First-principles data

We ran PET-OMat-S (machine-learned potential) on hexagonal Au2 Mg3 Sc3 [P-62m, #189] and found that its lowest ω$_{opt}$(Γ) (< 0 if imaginary) is 58.72 1/cm. We ran rVV10 on triclinic S1 Sb1 Se2 Zn1 [P-1, #2] and found that its lowest ω$_{opt}$(Γ) (< 0 if imaginary) is 18.11 1/cm. When zinc silicate phase III (+1.5% shear strain between [001] and [010]) is calculated with PBEsol, the lowest ω$_{opt}$(Γ) (< 0 if imaginary) is 65.85 1/cm. When tetragonal Au5 F8 La1 [I-4m2, #119] (on the lattice of LaAg5F8) is calculated with HSE06, the lowest ω$_{opt}$(Γ) (< 0 if imaginary) is -149.9 1/cm. We ran PBEsol on monoclinic C2 Nb1 V1 W2 [Pm, #6] and found that its lowest ω$_{opt}$(Γ) (< 0 if imaginary) is 141.7 1/cm, its λ$_{ep}$ is 0.317 and its mean free path l$_e$ of conduction electrons at 300 K is 8.935 nm. When monoclinic ordered Zr$_{0.5}$Ti$_{0.5}$Te$_2$ [P2/m, #10] (-3% uniaxial strain along [001], other dimensions held) is calculated with rVV10, the lowest ω$_{opt}$(Γ) (< 0 if imaginary) is 75.83 1/cm. We ran PBEsol on tetragonal Ca1 Cu1 Mg1 Si2 [I-4m2, #119] and found that its lowest ω$_{opt}$(Γ) (< 0 if imaginary) is 134.1 1/cm. We ran PBEsol on cubic Ba2 O6 Sn1 Zr1 [Fm-3m, #225] and found that its lowest ω$_{opt}$(Γ) (< 0 if imaginary) is 35.03 1/cm. We ran PET-OMat-S+D3(BJ) (machine-learned potential) on tetragonal PbCl$_4$ (lead tetrachloride) [I-42m, #121] (at 4.5 GPa) and found that its lowest ω$_{opt}$(Γ) (< 0 if imaginary) is 61.19 1/cm. When hexagonal ZrAl$_2$ (zirconium dialuminide) [P6/mmm, #191] is calculated with r²SCAN, the lowest ω$_{opt}$(Γ) (< 0 if imaginary) is 153.5 1/cm. When tetragonal Hf1 Li1 Zn1 Zr1 [P4mm, #99] is calculated with PBEsol, the lowest ω$_{opt}$(Γ) (< 0 if imaginary) is 99.90 1/cm, the e-ph resistivity at 300 K (I ∥ ab) is 49.83 μΩ cm, the 300 K lattice-scattering resistivity along c is 45.68 μΩ cm, the λ$_{ep}$ is 0.561 and the mean free path l$_e$ of conduction electrons at 300 K is 2.776 nm. When rhombohedral As3 Ga7 N2 P2 [R3m, #160] is calculated with PBEsol, the lowest ω$_{opt}$(Γ) (< 0 if imaginary) is 37.47 1/cm.